- IGZO [R3m, no. 160], B dopant on a Ga site, ordered structure, neutral charge state: r²SCAN displacement of B from the lattice site 0.45 Å